crystal & space group & system & observed & functional & result \\
\hline
ordered GeTe$_{0.5}$Se$_{0.5}$ & Cm, no. 8 & without spin polarization & - & DFT-r2SCAN & volumetric mass density 5.63 g/cm³; atomization energy per atom 3.23 eV/atom \\
orthorhombic DyGaPd$_2$ & Pnma & - & - & DFT-r2SCAN & volumetric mass density 10.21 g/cm³; energy relative to competing phases -18 meV/atom; DOS(E$_{F}$) 0.54 per eV per atom \\
KReO4 & I41/a & - & density = 4.68 g/cm³ (tetragonal) & r2SCAN+rVV10 & volumetric mass density 4.91 g/cm³; energy relative to competing phases -206 meV/atom; atomization energy per atom 5.45 eV/atom \\
Pr2Au5Zn5 & Cmmm & - & - & r2SCAN+rVV10 & volumetric mass density 11.72 g/cm³; energy relative to competing phases 12 meV/atom; DOS(E$_{F}$) 0.47 per eV per atom \\
MgTiNi & P4/nmm, no. 129 & - & - & DFT-r2SCAN & volumetric mass density 4.64 g/cm³; energy relative to competing phases 42 meV/atom; atomization energy per atom 3.90 eV/atom; DOS(E$_{F}$) 0.86 per eV per atom \\
Ca$_{2}$CuZn$_{2}$P$_{3}$ & P6$_{3}$/mmc, no. 194 & - & - & DFT-r2SCAN & volumetric mass density 4.07 g/cm³; energy relative to competing phases -1 meV/atom; atomization energy per atom 3.55 eV/atom \\
Bi3AsTe3S3 & R3m & - & - & r2SCAN+rVV10 & volumetric mass density 6.81 g/cm³; energy relative to competing phases 39 meV/atom; atomization energy per atom 2.98 eV/atom \\
AcMgAgP$_{2}$ & P3m1, no. 156 & - & - & DFT-r2SCAN & volumetric mass density 5.96 g/cm³; energy relative to competing phases -15 meV/atom; atomization energy per atom 3.98 eV/atom \\
Mg$_{2}$GaSbO$_{6}$ & R3, no. 146 & - & - & DFT-r2SCAN & volumetric mass density 5.30 g/cm³; energy relative to competing phases -1 meV/atom; atomization energy per atom 4.90 eV/atom \\
hexagonal Pd$_{2}$Ge & P$\bar{6}$2m, no. 189 & - & density = 10.69 g/cm³ (Fe2P type, X-ray density) & revTPSS & volumetric mass density 10.80 g/cm³; DOS(E$_{F}$) 0.22 per eV per atom \\
Ti$_{3}$Nb$_{3}$Sn$_{2}$ & R32, no. 155 & - & - & DFT-r2SCAN & volumetric mass density 7.49 g/cm³; energy relative to competing phases 44 meV/atom; atomization energy per atom 5.26 eV/atom; DOS(E$_{F}$) 1.26 per eV per atom \\
ordered ZnSe$_{0.25}$S$_{0.75}$ & R3m, no. 160 & - & - & DFT-r2SCAN & volumetric mass density 4.46 g/cm³; energy relative to competing phases 9 meV/atom; atomization energy per atom 3.09 eV/atom \\